DFT results

## uncovered GaAs (110) crystal face, etch step *Ga + *AsH2 + HCl(g) → *Ga-Cl + AsH3(g) (HCl turning AsH2 into AsH3; once the site has reacted with 2 HCl), 1.35 nm² cell
r2SCAN+rVV10 results
remark: charges from the smooth valence density
Bader charge of the reacting As atom at the transition state: 0.15 e
Bader charge of the reacting Cl atom at the transition state: -0.48 e
Bader charge of the reacting H atom at the transition state: 0.20 e